Simulation summary

Formula & Theory & Remark & Result \\
\hline
LaSn3 in contact with ZnS(110) & r²SCAN with HSE06 band edges & this method failed its lab check & φBn 1.38 eV; φBp 1.97 eV \\
Hf2Si(211) [I4/mcm]/MoTe2(0001) [P63/mmc] & r²SCAN+rVV10 with HSE06 band edges & this method failed a lab check: a barrier's change between two metals on one substrate & φBn 0.40 eV; φBp 0.81 eV \\
Hf in contact with c-BN(110) & r²SCAN with HSE06 band edges & this method failed its lab check & φBn 3.89 eV; φBp 1.89 eV \\
YIr2 in contact with AlGaN2(000-1) & r²SCAN with HSE06 band edges & this method failed its lab check & φBn 0.82 eV; φBp 3.36 eV \\
Au(111) contact to single-layer SnS2 & r²SCAN+rVV10 with HSE06 band edges & this method failed a lab check: a barrier's change between two contacts, against spectra & φBn 0.197 eV; φBp 2.267 eV \\
a-Al2Si2O7–single-layer WS2 interface & r²SCAN with hybrid band edges & a learned potential made the glass; this method failed its lab check & ΔEc (Al2Si2O7 relative to WS2) 2.26 eV; ΔEv (barrier for holes) 4.204 eV \\
TmTl(100) [Pm-3m]/AlGa3N4(010) [Cm] [wurtzite (11-20)] & r²SCAN+rVV10 with HSE06 band edges & this method failed a lab check: a barrier's change between two metals on one substrate; 4f levels left out & φBn 1.39 eV; φBp 2.34 eV \\
ErH2 in contact with CdSe(10-10) & r²SCAN with HSE06 band edges & this method failed its lab check; 4f levels left out & φBn -0.48 eV; φBp 1.90 eV \\
PtAl2 in contact with AlGaAs2(110) & r²SCAN with HSE06 band edges & this method failed its lab check & φBn 0.90 eV; φBp 0.84 eV \\
Ir(110) [Fm-3m]/AlN(11-20) [P63mc] & r²SCAN+rVV10 with HSE06 band edges & this method failed a lab check: a barrier's change between two metals on one substrate & φBn 3.14 eV; φBp 2.51 eV \\
C(001) (diamond type)/TiN(001) interface & r²SCAN+rVV10 with HSE06 band edges & - & φBn 4.22 eV \\
C(111) (diamond type)/Pb(001) interface & r²SCAN+rVV10 with HSE06 band edges & - & φBn 3.86 eV \\